First-principles data

Calculations on Sr₂Mg₂As₂S (R-3m) with QSGW with the vertex yield a quasiparticle band gap from QSGW including vertex corrections of 2.73 eV and a minimum direct band gap from QSGW with vertex corrections of 3.30 eV. With r²SCAN+U, we obtain for PbCu₆MnW₈O₃₂ (P1) a formation energy of -1.8 eV atom⁻¹. Calculations on LiCu₂PS₄ (Pmn2₁) with r2SCAN yield a B0 of 64 GPa. Calculations on Na_Ca in CaAgSF (Pccm) with a hydrogen-like model (on r²SCAN+rVV10's band mass) (remark: a hydrogen-like estimate) yield a dopant acceptor level above the VBM of 0.04 eV and a trap depth of the deepest defect level, relative to the nearest band edge of 0.04 eV. Calculations on ThPd₅Ga₂ (I4/mmm) with r2SCAN yield an atomic volume of 17 Å3/atom. Calculations on the (103) surface of Rh2InGa (P4/mmm) with r²SCAN+rVV10 yield a work function Φ of 4.6 eV. With HSE06+D3, we obtain for TlGaO₂(OH)₂ (Pmn2₁) a magnetic moment of 0.0 Bohr magnetons per atom. With r2SCAN, we obtain for the (010) surface of Bi2O3 (P21212) a γ_surf of 0.4 J/m^2.